DFT results

crystal  symmetry  system  method  result
Rh4CuZn3  I4/mmm  neutral zinc vacancy (site 2 of 2), vs. pure elements, 32 atoms/cell  PBEsol  defect formation enthalpy ΔH_f 2.89 eV
CuAlTe2  I-42d  Ru substituting for Cu, 1 in 8  r2SCAN  a-axis length 6.060 Å; cell length c 12.02 Å; mean dopant–neighbour distance over the 4 closest atoms 2.653 Å; ΔV_atom/V_atom 0.759 %
HfRhAs  P-62m  -  PET-MAD-S 1.6 (machine-learned potential)  bulk elastic modulus 170 GPa
Ti4CoZn3  P4/mmm  (110) surface, 6.4 Å film  HSE06  theoretical electronic band gap 0.00 eV
TaFeGe  P6_3mc  substitutional niobium impurity at the tantalum site, substitution level 1/12  r2SCAN  substitutional energy -0.22 eV
HfNb2Cr2N5  R3m  substitutional cobalt impurity at the chromium site (site 1 of 2), substitution level 1/8  HSE06  largest on-site spin moment 2.597 Bohr magnetons
CaNiSi2  P6_3/mmc  (11-20) surface, t_film = 5.8 Å  PBEsol  vacuum work function 3.89 eV
BaIr2B2  I4/mmm  (101) surface, 11.1 Å film  PBEsol  vacuum work function 4.40 eV